Simulation summary

ordered SnSb0.8As0.2 (I4/mmm, No. 139) / r2SCAN+rVV10 / average volume of tin atoms by Bader partitioning: 24.7 Å^3 / average volume of antimony atoms by Bader partitioning: 30.9 Å^3 / average volume of arsenic atoms by Bader partitioning: 27.9 Å^3
MgGaSn4 (P2_1/c, No. 14) / r²SCAN / average volume of magnesium atoms by Bader partitioning: 8.0 Å^3 / average volume of gallium atoms by Bader partitioning: 22.8 Å^3 / average volume of tin atoms by Bader partitioning: 30.2 Å^3
YCuMg30O32 (P4/mmm, No. 123) / r²SCAN / average volume of yttrium atoms by Bader partitioning: 11.0 Å^3 / average volume of copper atoms by Bader partitioning: 10.6 Å^3 / average volume of magnesium atoms by Bader partitioning: 4.5 Å^3 / average volume of oxygen atoms by Bader partitioning: 14.2 Å^3
ordered ZrZnIn0.5Al0.5 (P-6m2, No. 187) / r²SCAN / average volume of zirconium atoms by Bader partitioning: 16.7 Å^3 / average volume of zinc atoms by Bader partitioning: 19.1 Å^3 / average volume of indium atoms by Bader partitioning: 22.7 Å^3 / average volume of aluminum atoms by Bader partitioning: 16.6 Å^3